Calculated properties

Compound; Space group; Case; Theory; Remark; Magnetization M [μB/atom]
In₅Rh₆Mn; Cmmm; -; DFT (r2SCAN); -; 0.40
(101̄0) PbAgPr surface; P6₃mc; 8.4 Å film; DFT (PBEsol); not the ground state; 0.77